Computed values

[ωB97X-D3(BJ)] gaseous NiOI⁻, triplet, anion of: iodooxonickel: R_Ni–O = 1.647 Å, R_Ni–I = 2.489 Å, angle between the Ni–I and Ni–O bonds = 180 deg
[ωB97X-D3(BJ)] gaseous Ni(dmap)2⁻, doublet, anion of: bis(1-dimethylamino-2-propoxo)nickel: Ni(center)–O(ligand) distance = 2.019 Å, Ni(center)–N(ligand) distance = 2.133 Å, angle N-Ni-N = 180 deg, smallest ∠(N–Ni–O) = 85 deg, θ_max(N–Ni–O) = 95 deg, angle O-Ni-O = 175 deg
[ωB97X-D3(BJ)] the gas-phase ligand exchange Ni(acac)2 + AlCl3 → Ni(acac)Cl + Al(acac)Cl2, acac: acetylacetonate (remark: a ground state's spin is unsure): r(Ni–O) of the reacting bond in the first reactant = 1.93 Å, Mayer bond index for the Ni-O bond that reacts in the first reactant = 1.03, net charge on the Ni atom in reactant 1 by Hirshfeld partitioning = 0.42 e
[ωB97X-D3(BJ)] reactant complex of the gas-phase ligand exchange Ni(acac)2 + BH3 → NiH(acac) + BH2OC(CH3)(CHC(CH3)(O)), triplet; acac: acetylacetonate: interatomic distance R(Ni-O) for the bond cleaved during the reaction = 2.02 Å, bond order (Mayer) of the Ni–O bond broken on going from reactants to products = 0.78, interatomic distance R(B-H) for the bond cleaved during the reaction = 1.26 Å, bond order (Mayer) of the B–H bond broken on going from reactants to products = 0.72, nickel–hydrogen distance for the bond that the reaction forms = 1.80 Å, Mayer bond order for the nickel–hydrogen bond established in the course of the reaction = 0.29